Simulation summary

I3 Rb1 Zn1 (space group C2/m)
functional: PBEsol
lowest optical phonon at the zone centre (negative if imaginary): 19.39 cm⁻¹

Cu1 Hf1 Pd2 (space group P4/mmm)
functional: PBEsol
lowest optical phonon at the zone centre (negative if imaginary): 118.0 cm⁻¹